Simulation summary

| Compound | Case | Method | out-of-plane kinetic energy of the indium atom at 16.68 fs [eV] | out-of-plane kinetic energy of the indium atom at 35.16 fs [eV] | out-of-plane kinetic energy of the indium atom at 52.34 fs [eV] | out-of-plane kinetic energy of the indium atom at 74.9 fs [eV] | out-of-plane kinetic energy of the indium atom at 98.77 fs [eV] | out-of-plane kinetic energy of the indium atom at 119.97 fs [eV] |
|---|---|---|---|---|---|---|---|---|
| clean In0.5Ga0.5As(110) surface | recoil ejection of In from the surface, single trajectory, In bonded to 3 As atoms of the slab and 0.71 Å lower than the highest atom, given 6.059 eV of kinetic energy along the outward normal, 1.46 nm² supercell, T = 0 K | r2SCAN molecular dynamics | 5.51 | 4.44 | 3.60 | 3.16 | 2.81 | 2.44 |